Simulation summary

formula, system, method, remark, initial-state ΔBE(O 1s) vs. the O mean in the defect-free film [eV], initial-state O 1s core-level binding energy shift relative to the same atom in the defect-free structure [eV]
InGaZnO₄ quenched into the amorphous state at 3 K ps⁻¹, "O atom (bonded to 1 In, 1 Ga and 1 Zn; 3.97 Å from the defect) at interstitial H (charge +1; as a hydroxyl; nearest metals Zn at 2.3 Å, Ga at 2.4 Å, Zn at 2.4 Å, In at 2.6 Å and Zn at 2.7 Å)", r2SCAN, "not checked against measurements; a learned potential made the glass; without the cell's charged background, about 0.2 eV higher per unit of positive charge; with the core hole its sign may differ", 0.10, 0.35